DFT results

La6Rh20P13 (space group P-3) was studied in r²SCAN, where its per-atom electron population of the occupied La(5d) states equals 2.2, its barycentre of the filled part of the La 5d band referenced to the Fermi energy equals -3.31 eV, its per-atom electron population of the occupied La(4f) states equals 0.2, its barycentre of the filled part of the La 4f band referenced to the Fermi energy equals -2.29 eV, its per-atom electron population of the occupied Rh(4d) states equals 8.2 and its barycentre of the filled part of the Rh 4d band referenced to the Fermi energy equals -3.23 eV.

BaOHF (space group Pmn2_1) was studied in r²SCAN, where its per-atom electron population of the occupied Ba(5p) states equals 5.9, its centroid of the occupied Ba 5p PDOS (E_VBM = 0) equals -9.77 eV, its per-atom electron population of the occupied O(2p) states equals 5.3, its centroid of the occupied O 2p PDOS (E_VBM = 0) equals -1.06 eV, its per-atom electron population of the occupied H(1s) states equals 0.3 and its centroid of the occupied H 1s PDOS (E_VBM = 0) equals -4.05 eV.

SnZr3N (space group Cmcm) was studied in r²SCAN, where its per-atom electron population of the occupied N(2p) states equals 4.1 and its barycentre of the filled part of the N 2p band referenced to the Fermi energy equals -5.03 eV.

Within r²SCAN, GaAuCu2 (space group Pmmn) is found to have a per-atom electron population of the occupied Cu(3d) states of 9.8, a barycentre of the filled part of the Cu 3d band referenced to the Fermi energy of -3.07 eV, a per-atom electron population of the occupied Au(5d) states of 9.6, a barycentre of the filled part of the Au 5d band referenced to the Fermi energy of -5.38 eV, a per-atom electron population of the occupied Ga(4s) states of 1.4 and a barycentre of the filled part of the Ga 4s band referenced to the Fermi energy of -7.11 eV.